m-ZrO<sub>2</sub>, Pb substitutional on Zr, charge +1, spin 1/2, about C1 symmetry, nucleus: Zr with 7 O at 2.06 to 2.28 Å, 2.13 Å from the atom with the most spin by PBEsol on HSE06 geometries (remark: the isotropic part is numerically unsure by about 3 MHz; the isotropic part lacks core polarization) -> isotropic ⁹¹Zr hyperfine coupling a 6.34 MHz
ZrHfO<sub>4</sub> (Pc), complex of a Ti substitutional on Hf and an Al substitutional on Hf, polar orthorhombic phase, Hf and Zr in alternate (001) planes, charge 0, spin 1/2, about C1 symmetry, nucleus: Zr with 7 O at 2.01 to 2.28 Å, 2.25 Å from the atom with the most spin by DD-PBE0 on HSE06 geometries (remark: a lower, rearranged state exists; the isotropic part is numerically unsure by about 3 MHz; the isotropic part lacks core polarization) -> isotropic ⁹¹Zr hyperfine coupling a 5.02 MHz